DFT results

Calculations on Sc2TiP3 [C2/m, No. 12] with r2SCAN yield a 3d orbital population per Sc atom (occupied states) of 1.9, a 3d orbital population per Ti atom (occupied states) of 2.8, a barycentre of the filled part of the Ti 3d band referenced to the Fermi energy of -2.94 eV, a 3p orbital population per P atom (occupied states) of 4.0 and a barycentre of the filled part of the P 3p band referenced to the Fermi energy of -3.40 eV. With r2SCAN, we obtain for YRhH3 [Cmcm, No. 63] a 4d orbital population per Y atom (occupied states) of 2.0, a barycentre of the filled part of the Y 4d band referenced to the Fermi energy of -4.01 eV, a 4d orbital population per Rh atom (occupied states) of 8.3, a barycentre of the filled part of the Rh 4d band referenced to the Fermi energy of -3.25 eV, a 1s orbital population per H atom (occupied states) of 1.1 and a barycentre of the filled part of the H 1s band referenced to the Fermi energy of -6.19 eV. Calculations on La3Co7B2 [C2/m, No. 12] with r2SCAN yield a 5d orbital population per La atom (occupied states) of 2.6, a barycentre of the filled part of the La 5d band referenced to the Fermi energy of -2.44 eV, a 4f orbital population per La atom (occupied states) of 0.3, a barycentre of the filled part of the La 4f band referenced to the Fermi energy of -1.55 eV, a 3d orbital population per Co atom (occupied states) of 7.8 and a barycentre of the filled part of the Co 3d band referenced to the Fermi energy of -1.97 eV. With r2SCAN, we obtain for YRuIn2 [Cmcm, No. 63] a 4d orbital population per Y atom (occupied states) of 2.0, a barycentre of the filled part of the Y 4d band referenced to the Fermi energy of -2.40 eV, a 4d orbital population per Ru atom (occupied states) of 7.6, a barycentre of the filled part of the Ru 4d band referenced to the Fermi energy of -1.72 eV, a 5s orbital population per In atom (occupied states) of 1.1 and a barycentre of the filled part of the In 5s band referenced to the Fermi energy of -6.04 eV. With r²SCAN+rVV10, we obtain for C18H18INOS [P-1, No. 2] a 2p orbital population per C atom (occupied states) of 2.8, a normalized first moment of the occupied C 2p projected density of states about the VBM of -5.35 eV, a 1s orbital population per H atom (occupied states) of 0.7, a normalized first moment of the occupied H 1s projected density of states about the VBM of -5.83 eV, a 2p orbital population per O atom (occupied states) of 4.1 and a normalized first moment of the occupied O 2p projected density of states about the VBM of -5.03 eV. Calculations on ScHfCu4 [F-43m, No. 216] with r2SCAN yield a 3d orbital population per Sc atom (occupied states) of 1.9, a barycentre of the filled part of the Sc 3d band referenced to the Fermi energy of -2.16 eV, a 5d orbital population per Hf atom (occupied states) of 3.3, a barycentre of the filled part of the Hf 5d band referenced to the Fermi energy of -2.22 eV, a 3d orbital population per Cu atom (occupied states) of 9.7 and a barycentre of the filled part of the Cu 3d band referenced to the Fermi energy of -3.34 eV. Calculations on YTiIr2Ga [I-4m2, No. 119] with r2SCAN yield a 4d orbital population per Y atom (occupied states) of 1.9, a barycentre of the filled part of the Y 4d band referenced to the Fermi energy of -2.87 eV, a 3d orbital population per Ti atom (occupied states) of 2.8, a barycentre of the filled part of the Ti 3d band referenced to the Fermi energy of -2.39 eV, a 5d orbital population per Ir atom (occupied states) of 8.0 and a barycentre of the filled part of the Ir 5d band referenced to the Fermi energy of -3.07 eV. Calculations on C3H10Cl5Hg2N [P-1] with r²SCAN+rVV10 yield a 2p orbital population per N atom (occupied states) of 2.9, a normalized first moment of the occupied N 2p projected density of states about the VBM of -6.22 eV, a 1s orbital population per H atom (occupied states) of 0.6, a normalized first moment of the occupied H 1s projected density of states about the VBM of -4.63 eV, a 5d orbital population per Hg atom (occupied states) of 9.9 and a normalized first moment of the occupied Hg 5d projected density of states about the VBM of -5.16 eV.